DFT results

Calculations on Cd2Zn2SeTe3 in P3m1 with Stillinger-Weber (force field) yield an elastic constant C44 of 20.47 GPa, a ν (Hill average) of 0.311, a longitudinal acoustic velocity (polycrystalline average) of 3.715 km s⁻¹, a transverse wave speed cT in a polycrystalline solid of 1.946 km s⁻¹ and an elastic Debye temperature θD of 209.9 K.
Calculations on Cu2MgSiSe2Te2 in Fmm2 with hybrid DFT (HSE06) yield a ρ of 4.919 g/cc, an average nearest-neighbor distance of 2.441 angstrom, a lattice parameter a of 8.345 angstrom, a b lattice parameter of 8.442 angstrom, a length of lattice vector c of 11.36 angstrom and a mean bond length between the Mg site and its 4 nearest neighbours of 2.713 angstrom.
Calculations on LaHBrI in R3m with rVV10 (remark: without LO-TO splitting) yield a maximum zone-center phonon frequency (no LO-TO splitting) of 931 cm-1.
Calculations on Ga2Al2PBi3 in Amm2 with r2SCAN+D4 yield a DOS near EF (about ±0.2 eV) of 0.064 states/eV per atom.
Calculations on Ta3NbW2Zn2 in I4mm with PET-OMat-S (machine-learned potential) yield a transverse wave speed cT in a polycrystalline solid of 2.441 km s⁻¹ and an elastic Debye temperature θD of 317.5 K.
With hybrid DFT (HSE06), we obtain for InGa2Al2P3Sb2 in Cm an enthalpy of formation of -0.4 eV/atom.
Calculations on NaAsTe2 in R3m with PET-MAD-S 1.6+D3(BJ) (machine-learned potential) (remark: without LO-TO splitting) yield a maximum zone-center phonon frequency (no LO-TO splitting) of 214 cm-1.
Calculations on D019 MoIr3 with DFT (r2SCAN) yield an enthalpy of formation of -0.4 eV/atom.
With DFT (PBEsol), we obtain for Li2Be2PSb in P4mm (remark: doubtful) an εs of 17.
Calculations on VNi in P2_1/m (+0.8% axial strain in the [010] direction) with MEAM (force field) (remark: without LO-TO splitting) yield a maximum zone-center phonon frequency (no LO-TO splitting) of 345 cm-1.
With hybrid DFT (HSE06), we obtain for In2GaAlAs3P in Cm a lattice parameter a of 13.68 angstrom, a b lattice parameter of 4.127 angstrom, a length of lattice vector c of 7.153 angstrom, a ρ of 4.857 g/cc, an average nearest-neighbor distance of 2.461 angstrom and a β angle of the conventional unit cell of 99.83 deg.
With DFT (PBEsol), we obtain for LaYPdGa in Amm2 an enthalpy of formation of -0.7 eV/atom.